First-principles data

bixbyite In2O3 [Ia-3, cubic], (Ga_In + V_In) complex, on the In site with 6 O neighbours at a mean 2.19 Å and the In site with 6 O neighbours at a mean 2.19 Å, net spin 3 μB at charge +2 and 2 μB at charge +1 / DD-r²SCAN (remark: the same atoms are lower as another defect; from an extrapolated curve; such barriers missed their lab check, and real ones can be far lower) / Eb,n (classical, CC diagram, q = +2 before capture): 0.32 eV
monoclinic HfO2, (C_O + Si_Hf) complex, on the O site with 4 Hf neighbours at a mean 2.20 Å, net spin 0 μB at charge +2 and 1 μB at charge +1, in a metastable form at charge +2 / DFT (r2SCAN) (remark: it has rearranged away from the named sites; one charge is never the lowest (negative U); the host also self-traps holes; such barriers missed their lab check, and real ones can be far lower) / classical h⁺ capture barrier (CCD curve crossing, q_initial = +1): 0.05 eV / hole capture barrier from Marcus theory (initial charge state +1): 0.04 eV
4H-SiC [P6_3mc, hexagonal], (Ti_Si + V_Si) complex, on the hexagonal site of Si and the quasi-cubic site of Si, net spin 2 μB at charge 0 and 3 μB at charge -1, in a metastable form at charge 0 / DD-r²SCAN (remark: the same atoms are lower as another defect; may be a broken-symmetry spin state; the spin is unsure; the pair isn't bound at some charges; such barriers missed their lab check, and real ones can be far lower) / classical h⁺ capture barrier (CCD curve crossing, q_initial = -1): 0.83 eV / hole capture barrier from Marcus theory (initial charge state -1): 0.85 eV